DFT results

We ran r2SCAN+rVV10 on Bi2AgSe4 (#12) and found that its Re(ε) at 633 nm is 12 and its imaginary dielectric function ε_2(633 nm) is 6.6.

We ran r2SCAN+U+rVV10 on KCrBrCl2 (P4/mmm) and found that its Re(ε) at 633 nm is 1.0 and its imaginary dielectric function ε_2(633 nm) is 0.21.

We ran DFT-r2SCAN on Ag2Au8Al (C2/m) and found that its Re(ε) at 633 nm is -15 and its imaginary dielectric function ε_2(633 nm) is 4.8.

When ZnRh5B2 (#71) is calculated with DFT-r2SCAN, the Re(ε) at 633 nm is -5.1 and the imaginary dielectric function ε_2(633 nm) is 25.